[the learned potential PET-MAD, at its own relaxed structure and not DFT's] BiScO2 [P-3]: MLIP-relaxed volume = 16.80 Å^3/atom, MLIP formation energy (MLIP-relaxed structures) = -2.469 eV per atom, machine-learned force field energy above the hull of competing phases at MLFF-optimised geometries = 222 meV atom⁻¹
[r2SCAN+rVV10] rhombohedral BAsO3Se [R3, no. 146]: volume = 18 Å^3/atom
[r²SCAN] tetragonal Zn2PdNb [P4mm, no. 99]: volume = 15 Å^3/atom
[r²SCAN] ThFe2B2 [Cmmm]: volume = 13 Å^3/atom
[r²SCAN] Lu2Zn2O5 [Pc]: volume = 13 Å^3/atom
[r²SCAN] SrMoN2 [Pna21]: enthalpy of formation = -0.7 eV per atom
[r2SCAN+rVV10] orthorhombic Zr5O2N4I4 [Pmm2, no. 25]: enthalpy of formation = -2.0 eV per atom
[r²SCAN] Y2CoSe [Cmcm]: volume = 23 Å^3/atom